Formula & Case & Functional & Remark & Result \\
\hline
vacancy-compensated Ba-doped Pca2₁ HfO₂, Ba on 6.25% of cation sites and vacancies on 3.12% of O sites & ε_biax = 0%, (111) film, one Hf₃₀Ba₂O₆₂ SQS, monodomain, axes: 1 long, 3 along P (P = 0 in fluorite) & PBEsol & not checked against measurements & C11 344 GPa; C22 324 GPa; C33 336 GPa; C23 108 GPa; C13 104 GPa; C12 126 GPa \\
polar orthorhombic (Pca21) ZrO2 with Sc on 12.5% of the cation sites and compensating vacancies on 3.12% of the O sites & (001) film at 0% biaxial strain, one quasi-random Zr28Sc4O62 cell, single domain, axis 1 the long one and 3 along the polarization as counted from fluorite & LDA & not checked against measurements; the polar phase is strongly distorted & C11 309 GPa; C22 418 GPa; C33 420 GPa; C23 145 GPa; C13 108 GPa; C12 146 GPa \\
wurtzite GaN with 25% Sr and 25% Si on the cation sublattice & fully relaxed, single Ga₂₄Sr₁₂Si₁₂N₄₈ SQS, single domain & HSE06 & not checked against measurements & C11 200 GPa; C12 92 GPa; C13 57 GPa; C33 216 GPa; C44 56 GPa \\
polar orthorhombic (Pca21) ZrO2 with Al on 12.5% of the cation sites and compensating vacancies on 3.12% of the O sites & (001) film at +2% biaxial strain, one quasi-random Zr28Al4O62 cell, single domain, axis 1 the long one and 3 along the polarization as counted from fluorite & PBEsol & not checked against measurements; the polar phase is strongly distorted; a more distorted form of the stress-free polar phase is lower & C11 191 GPa; C22 322 GPa; C33 298 GPa; C23 113 GPa; C13 64 GPa; C12 73 GPa \\
wurtzite ZnS with 25% Mg on the cation sublattice & fully relaxed, single Zn₃₆Mg₁₂S₄₈ SQS, single domain & LDA & not checked against measurements & C11 121 GPa; C12 62 GPa; C13 51 GPa; C33 138 GPa; C44 26 GPa \\
B4 GaN with 4.17% As occupancy of the anion site & variable-cell relaxation to zero stress, Ga₄₈N₄₆As₂ supercell, single-domain state & r2SCAN & not checked against measurements & C11 342 GPa; C12 125 GPa; C13 90 GPa; C33 379 GPa; C44 93 GPa \\
wurtzite GaN with Fe on 16.7% of the cation sites & stress-free, one quasi-random Ga40Fe8N48 cell, single domain & r2SCAN+rVV10 & not checked against measurements; an electronic state is unsure & C11 340 GPa; C12 140 GPa; C13 109 GPa; C33 372 GPa; C44 87 GPa \\
polar orthorhombic (Pca21) Hf0.5Zr0.5O2 with Sr on 3.12% of the cation sites, compensating vacancies on 1.56% of the O sites and uncompensated vacancies on 1.56% of the O sites & stress-free, one quasi-random Zr16Hf15SrO62 cell, single domain, axis 1 the long one and 3 along the polarization as counted from fluorite & HSE06 & not checked against measurements & C11 328 GPa; C22 391 GPa; C33 388 GPa; C23 128 GPa; C13 102 GPa; C12 131 GPa \\
wurtzite ZnO with 8.33% Cd on the cation sublattice & (0001) film, +3% biaxial strain, one Zn₄₄Cd₄O₄₈ SQS, single-domain & LDA & not checked against measurements & C11 204 GPa; C12 120 GPa; C13 110 GPa; C33 163 GPa; C44 41 GPa \\
polar Pca2₁ phase of HfO₂ with 3.12 cat.% Al and H on 1.56% of anion sites & zero external stress, one Hf₃₁AlO₆₃H SQS supercell, one domain, index 1 for the long axis and 3 for the polar axis, pointing along P relative to fluorite & r2SCAN & not checked against measurements & C11 366 GPa; C22 405 GPa; C33 399 GPa; C23 130 GPa; C13 105 GPa; C12 138 GPa \\
wurtzite Zn0.67Mg0.33O with Se on 4.17% of the anion sites & stress-free, one quasi-random Zn32Mg16O46Se2 cell, single domain & LDA & not checked against measurements & C11 204 GPa; C12 121 GPa; C13 108 GPa; C33 194 GPa; C44 41 GPa \\
wurtzite Al₀.₆₇Sc₀.₃₃N with 4.17% Ca and 4.17% Hf on the cation sublattice & fully relaxed, single Al₂₈Sc₁₆Hf₂Ca₂N₄₈ SQS, single domain & LDA & not checked against measurements & C11 285 GPa; C12 158 GPa; C13 142 GPa; C33 165 GPa; C44 98 GPa \\